trigonal GdAl<sub>2</sub>Si<sub>2</sub> (P-3m1)
functional: r2SCAN meta-GGA
remark: the magnetic order is undecided
net magnetization: 1.44 μ_B/atom

Nb3Te (P4/nmm)
functional: r2SCAN meta-GGA
net magnetization: 0.00 μ_B/atom

hexagonal TiCo<sub>6</sub>Ge<sub>6</sub> (P6/mmm)
functional: r2SCAN meta-GGA
remark: the magnetic order is undecided
net magnetization: 0.00 μ_B/atom

triclinic TlPbCuAs2S5 (P-1)
functional: r2SCAN meta-GGA
net magnetization: 0.00 μ_B/atom

triclinic Ba<sub>8</sub>AlRh<sub>7</sub>F<sub>40</sub> (P-1)
functional: r2SCAN meta-GGA
net magnetization: 0.00 μ_B/atom

antiperovskite Fe<sub>3</sub>PtN
functional: r2SCAN meta-GGA
net magnetization: 1.75 μ_B/atom
observed: saturation moment per atom = 1.55 μB

orthorhombic Zr<sub>3</sub>TiO<sub>8</sub> (Fmm2)
functional: r2SCAN meta-GGA
net magnetization: 0.00 μ_B/atom

hexagonal Ta<sub>2</sub>NbAlB<sub>8</sub> (P6/mmm)
functional: r2SCAN meta-GGA
net magnetization: 0.00 μ_B/atom

UIr2 (Fd-3m)
functional: r2SCAN meta-GGA
net magnetization: 0.69 μ_B/atom

LiSc2GaO (P4/mmm)
functional: r2SCAN meta-GGA
net magnetization: 0.00 μ_B/atom

Ca6Mg2Cd (P42/mnm)
functional: r²SCAN+rVV10
net magnetization: 0.00 μ_B/atom

CoAl2Si2 (C2/m)
functional: r2SCAN meta-GGA
net magnetization: 0.00 μ_B/atom

orthorhombic Y<sub>5</sub>Pb<sub>4</sub> (Cmce)
functional: r2SCAN meta-GGA
net magnetization: 0.00 μ_B/atom

cubic Ba<sub>8</sub>Sr<sub>8</sub>Ca<sub>7</sub>SnMo<sub>8</sub>O<sub>48</sub> (F-43m)
functional: r2SCAN meta-GGA
remark: the magnetic order is undecided
net magnetization: 0.02 μ_B/atom

CuP2 (P21/c)
functional: r²SCAN+rVV10
net magnetization: 0.00 μ_B/atom

rhombohedral ScHfNb<sub>2</sub>C<sub>4</sub> (R-3m)
functional: r2SCAN meta-GGA
net magnetization: 0.00 μ_B/atom